Crystal & Space group & Case & Theory & Remark & Result \\
\hline
ordered Ba$_{0.5}$Ca$_{0.5}$Al$_{2}$ & Pmmm & neutral Al-on-Ca antisite, 24-atom cell, from the pure elements & PET-MAD-S 1.6 (machine-learned potential) & - & formation energy 2.46 eV \\
antifluorite Na$_{2}$O & - & - & PBE & - & calculated smallest direct gap 1.804 eV \\
Al$_{2}$Ru$_{3}$Nb & P$\bar{3}$m1 & (10$\bar{1}$0)-oriented surface, 11.3 Å film & PET-MAD-S 1.6 (machine-learned potential) & - & surface energy 2.93 J/m² \\
SrLi$_{4}$S$_{2}$Br$_{2}$ & P4/mmm & - & HSE06@PBE & - & calculated widest gap near the Fermi level 3.814 eV; calculated gap between filled and empty levels 3.814 eV \\
Ni2GeSi & P21/m & (010) surface, 6.7 Å film & PBEsol & - & surface energy 1.89 J/m² \\
BiAsSe2Te & R3m & sheet, 3 layers & LDA & - & calculated band gap 0.31 eV \\
ordered AgAsS$_{1.5}$Se$_{1.5}$ & Cm & - & PBEsol & doubtful: the gap is so narrow that the bands may be crossed or inverted & calculated band gap 0.14 eV \\
WP & I4$_{1}$md & (100)-oriented surface, 9.6 Å film & PBEsol & - & surface energy 2.53 J/m² \\
In$_{3}$P$_{2}$As & I$\bar{4}$m2 & neutral vacant P site, 30-atom cell & PBE & - & mean outward shift of the defect site's first shell of neighbours -0.178 Å; largest shift of a host atom 0.392 Å \\
CaPd2Si2 & I4/mmm & Ge substituting for Si, 1 in 10 & PBEsol & - & density of states within about 0.4 eV of the Fermi level 0.512 states/eV per atom \\
PdCdHgAl & Pm & - & r²SCAN & doubtful: it includes the strain energy of another functional's geometry & formation energy -0.22 eV per atom \\
Al2NP & P3m1 & - & PBE & - & formation energy -0.65 eV per atom \\